Simulation summary

formula	symmetry	functional	result
ordered In₀.₀₆₂₅Ga₁.₇₅Al₀.₁₈₇₅O₃	P1	r2SCANh	volume 10.4 Å³/atom
Al₂Ca₃O₆	P1	HSE	computed least direct gap 5.46 eV